Computed values

Compound, Space group, Method, Remark, Heat of formation [eV/atom], measured
BaCa5Si2O2, "Imm2, no. 44", r²SCAN, -, -1.54, -
SrCuSn, P4/nmm, PBEsol, -, -0.44, -
Hf4S3Se3Te2, "P3m1, no. 156", LDA, doubtful: it includes the strain energy of another functional's geometry, -1.29, -
Cs2InBr5, P4/mmm, optB88-vdW, -, -1.69, -
MgGa2Te4, "P-42m, no. 111", SOGGA, -, -0.37, -
Ca2SeTe, P4/mmm, LDA+SOC, doubtful: it includes the strain energy of another functional's geometry, -1.84, -
Sr7CaAs4, "R3m, no. 160", r²SCAN+SOC, -, -1.05, -
Mg2Cd4SeTe5, "P3m1, no. 156", PBEsol, -, -0.56, -
CaRhSn3, "I4mm, no. 107", rSCAN, doubtful: it includes the strain energy of another functional's geometry, -0.48, -
Ti3S5Se, "P3m1, no. 156", r²SCAN+rVV10, doubtful: it includes the strain energy of another functional's geometry, -1.38, -
PdTeSe4, "C2/m, no. 12", r²SCAN+rVV10, -, -0.10, -
ZnTiO3 (zinc metatitanate), "Cmc21, no. 36", r²SCAN+rVV10, -, -2.65, ZnTiO3 (R-3): formation enthalpy -309.1 kcal/mol (298 K)
Ba4ZnIn, "P4/mmm, no. 123", HSE06, doubtful: it includes the strain energy of another functional's geometry, -0.25, -
MgCdO2, "R3m, no. 160", r²SCAN, -, -1.99, -
AlInSe4, C2/m, PET-OMat-S+D3(BJ) (machine-learned potential), -, -0.49, -
Ti3Au, "I4/mmm, no. 139", HSE06, doubtful: it includes the strain energy of another functional's geometry, -0.20, -